Within r2SCANh, AgAl3S5 in Cm, #8 is found to have a computed direct gap E_g^dir of 2.82 eV, a volumetric mass density of 2.97 g/cm^3 and an energy above the convex hull of competing phases of 61 meV/atom.
Cu2Mg2Se2S in P-3m1, #164 (spin-restricted) was studied in HSEsol, where its computed direct gap E_g^dir equals 1.74 eV and its volumetric mass density equals 4.95 g/cm^3.
RbYbLuF6 in P3m1 was studied in hybrid DFT (HSE06), where its computed direct gap E_g^dir equals 1.87 eV.
AlTaO4 in P21/c was studied in hybrid DFT (HSE06), where its computed direct gap E_g^dir equals 4.01 eV.
Li3DyS3 in R-3, #148 was studied in DFT (r2SCAN) (remark: 4f levels left out), where its computed direct gap E_g^dir equals 3.75 eV.
Within hybrid DFT (HSE06), Li2PdO2 in Immm is found to have a computed direct gap E_g^dir of 3.75 eV.
PdSb2O6 in P42/mnm was studied in DFT (r2SCAN), where its computed direct gap E_g^dir equals 0.15 eV.
AgAuBr2Cl2 in C2/c, #15 was studied in hybrid DFT (HSE06), where its computed direct gap E_g^dir equals 1.74 eV.
Within hybrid DFT (HSE06), PtI3Cl in I-4, #82 is found to have a computed direct gap E_g^dir of 0.85 eV.
Ag2ZrSe3 in C2/m, #12 was studied in hybrid DFT (HSE06), where its computed direct gap E_g^dir equals 1.04 eV.
Within hybrid DFT (HSE06), Rb2NaAgBr6 in I4/m, #87 is found to have a computed direct gap E_g^dir of 1.05 eV.
Within hybrid DFT (HSE06), Bi3O3(OH)F2 in P1 is found to have a computed direct gap E_g^dir of 4.35 eV.
Within hybrid DFT (HSE06), Bi2InTe3Cl3 in P31m, #157 is found to have a computed direct gap E_g^dir of 2.44 eV and a computed fundamental gap including spin–orbit effects of 1.52 eV.
Within hybrid DFT (HSE06), B5PS4 in P3m1, #156 is found to have a computed direct gap E_g^dir of 3.54 eV and a volumetric mass density of 2.39 g/cm^3.
Within r2SCAN+rVV10, GeNBr in Pca21, #29 is found to have a computed direct gap E_g^dir of 3.12 eV.
Rb2KScF6 in I4/m, #87 was studied in DFT-PBE, where its computed direct gap E_g^dir equals 6.56 eV.
Within hybrid DFT (HSE06), HfBrCl in C2/m, #12 is found to have a computed direct gap E_g^dir of 1.22 eV.
Within hybrid DFT (HSE06), BaSrLaI7 in C2/m, #12 is found to have a computed direct gap E_g^dir of 3.44 eV.
LaMoO4Cl in Pc was studied in hybrid DFT (HSE06), where its computed direct gap E_g^dir equals 4.14 eV.
Within r2SCAN+rVV10, MgFe(OH)4 in P-3m1 is found to have a computed direct gap E_g^dir of 1.12 eV.
lithium metathiogermanate in Fdd2, #43 was studied in DFT (r2SCAN), where its computed direct gap E_g^dir equals 2.81 eV.
OH2BrCl3 in Cm, #8 was studied in vdW-DF2, where its computed direct gap E_g^dir equals 1.86 eV.
Within hybrid DFT (HSE06), rubidium monouranate in I4/mmm, #139 is found to have a computed direct gap E_g^dir of 3.96 eV.
Ni3MoO6 in C2, #5 was studied in r2SCAN+U, where its computed direct gap E_g^dir equals 1.82 eV.
La2CoAlO6 in R-3 was studied in r2SCAN+U, where its computed direct gap E_g^dir equals 2.67 eV.
K2CuAuCl6 in I4/m was studied in HSEsol, where its computed direct gap E_g^dir equals 1.07 eV, its computed fundamental gap including spin–orbit effects equals 1.06 eV, its volumetric mass density equals 3.60 g/cm^3 and its energy above the convex hull of competing phases equals 41 meV/atom.
Within hybrid DFT (HSE06), Ca2La2O3Te2 in I4/mmm, #139 is found to have a computed direct gap E_g^dir of 3.03 eV.
Within hybrid DFT (HSE06), MgCN2 in R-3m is found to have a computed direct gap E_g^dir of 5.87 eV, a volumetric mass density of 2.45 g/cm^3 and an energy above the convex hull of competing phases of -267 meV/atom.
Within hybrid DFT (HSE06), GdFeO3-type TbVO3 (remark: 4f levels left out) is found to have a computed direct gap E_g^dir of 2.64 eV.
Ra2TiTaO6 in Fm-3m, #225 was studied in hybrid DFT (HSE06), where its computed direct gap E_g^dir equals 1.80 eV and its volumetric mass density equals 9.20 g/cm^3.
SrMo2O4 in P2/c was studied in r2SCAN+U, where its computed direct gap E_g^dir equals 3.36 eV.
Within hybrid DFT (HSE06), NaAlS2 in P43212, #96 is found to have a computed direct gap E_g^dir of 4.54 eV.